crystal, functional, distance between the newly bonded In and C atoms in the first product [Å], Mayer bond order between the newly bonded In and C atoms in the first product, Hirshfeld partial charge on the In atom of the first product [e], length of the new indium–chlorine bond in the second reaction product [Å], In–Cl Mayer bond order in the second product (new bond), "q(In) (Hirshfeld, second product) [e]"
gas-phase ligand-exchange reaction InCl₃ + In(CH₃)₃ → In(CH₃)Cl₂ + In(CH₃)₂Cl, ωB97X-D3(BJ), 2.11, 1.08, 0.64, 2.36, 0.92, 0.62